Formula, Space group, System, Theory, Remark, Log10 of the solubility in O atoms per host atom (100 °C), Log10 of the solubility in O atoms per host atom (400 °C), Log10 of the solubility in O atoms per host atom (800 °C)
trigonal Ta2C, "P-3m1, #164", "interstitial oxygen (O_i), at 1 bar O2, assuming no compound formation", PBEsol on rescaled r2SCAN geometries, "not checked against measurements; beyond the dilute limit, so only a formal value", 27.4, 12.9, 6.3